First-principles data

formula, space group, functional, result
Sn3Ca4Sr3N2, "Cmmm, #65", DFT (r2SCAN), average interband ε₂ between 800 and 2500 nm 7.8
Co2Fe3SbP6O24, "P1, #1", r2SCAN+U, bulk modulus B0 143 GPa
AlAu3Cu4, "P4/mmm, #123", DFT (r2SCAN), bare Drude plasma energy 6.84 eV; smallest eigenvalue of the unscreened plasma frequency tensor 5.95 eV; plasmonic FOM (−Re ε/Im ε) at 633 nm 1.5; solar absorptance αs (opaque) 22 %; visible transmittance T_vis at a film thickness of 10 nm 34 %; hyperbolic bandwidth 0.00 eV
Sr3Cu3P4O16, "P21/c, #14", r2SCAN+U, depth of the opposite-spin VBM below the overall VBM 0.13 eV; E_CBM(opposite spin) − E_CBM 0.06 eV